- Na14Cu7Ti5Sn2O28 in P2/m, No. 10: HSE06, on the structure from r2SCAN+U, of the electrons alone, at long wavelengths refractive index anisotropy (Δn) 0.393, refractive index (RI) 1.963
- LiBe2GaO4 in I-42m, No. 121: r2SCAN, of the electrons alone, at long wavelengths refractive index anisotropy (Δn) 0.043, refractive index (RI) 1.772
- Na2TiF6 in R3, No. 146: r2SCAN, of the electrons alone, at long wavelengths refractive index anisotropy (Δn) 0.022, refractive index (RI) 1.415 [experiment: Na2TiF6 (hexagonal, P321): refractive index = 1.419 (at 589 nm, in the basal plane)]
- TaO(AsO4) in Cmc21, No. 36: r2SCAN, of the electrons alone, at long wavelengths refractive index anisotropy (Δn) 0.092, refractive index (RI) 1.876
- Mg2Ga2(CN2)5 in P-1, No. 2: r2SCANh, of the electrons alone, at long wavelengths refractive index anisotropy (Δn) 0.471, refractive index (RI) 1.782
- SrAc2Si2O8 in R-3m, No. 166: r2SCAN, of the electrons alone, at long wavelengths refractive index anisotropy (Δn) 0.020, refractive index (RI) 1.890
- Tl2Hg4AlBr3Cl6 in P1, No. 1: HSEsol, of the electrons alone, at long wavelengths refractive index anisotropy (Δn) 0.299, refractive index (RI) 1.927
- LiNbO2 in P63/mmc, No. 194: r2SCAN, of the electrons alone, at long wavelengths refractive index anisotropy (Δn) 1.344, refractive index (RI) 2.874
- Na2Si2O5 in P21/c, No. 14: r2SCAN, of the electrons alone, at long wavelengths refractive index anisotropy (Δn) 0.014, refractive index (RI) 1.518 [experiment: refractive index = 1.5 (monoclinic, at 589 nm, least principal value)]
- InGa3O6 in Cm, No. 8: r2SCAN, of the electrons alone, at long wavelengths refractive index anisotropy (Δn) 0.055, refractive index (RI) 1.970
- VO2F in C2/m: r2SCAN+U, of the electrons alone, at long wavelengths refractive index anisotropy (Δn) 0.772, refractive index (RI) 2.061
- Na4ZnO3 in Cc, No. 9: r2SCAN, of the electrons alone, at long wavelengths refractive index anisotropy (Δn) 0.078, refractive index (RI) 1.748
- orthorhombic ZnTa2O6: r2SCANh, of the electrons alone, at long wavelengths refractive index anisotropy (Δn) 0.095, refractive index (RI) 2.105
- ZrTi3O8 in P2/c, No. 13: HSE06, of the electrons alone, at long wavelengths refractive index anisotropy (Δn) 0.186, refractive index (RI) 2.341
- Li13I17 in C2: r2SCAN, of the electrons alone, at long wavelengths refractive index anisotropy (Δn) 0.279, refractive index (RI) 2.066
- Tl3InSb2Te2Se4 in C2/m: r2SCAN, of the electrons alone, at long wavelengths refractive index anisotropy (Δn) 0.179, refractive index (RI) 4.147